amorphous Si36N22C28H54 (SiCN:H, [H] = 39 at.%), reaction Si-H + HF → Si-F + H2 of one molecule with one Si-H bond, reaction at the bond whose TS lies lowest of those examined by PBE0-D3(BJ) on r²SCAN+rVV10 geometries (remark: barely checked against measurements; the glass is a bond-switching model; probably about 0.2 eV too low, to judge by coupled cluster on molecules) => activation barrier (from the molecule's lowest state beside the bond) 1.09 eV
α-cristobalite SiO2(101) with 4.9 single silanols per nm², reaction O-Si(nPr)(OMe)2* + H2O + H2O → O-Si(nPr)(OH)(OMe)* + MeOH + H2O (co-reactant's ligand exchange; following O-H* + Si(nPr)(OMe)3 → O-Si(nPr)(OMe)2* + MeOH; the grafted Si is bonded to one O of the surface), 1.63 nm² cell by ωB97M-V//r²SCAN+rVV10 (remark: r2SCAN+rVV10 missed its lab check on barriers) => activation barrier (from the adsorbed state) 1.30 eV, transition-state energy (relative to the separated reactants) 0.18 eV, reverse barrier (from the adsorbed products) 1.10 eV, overall barrier (largest rise from any state to a later one, desorption included) 1.35 eV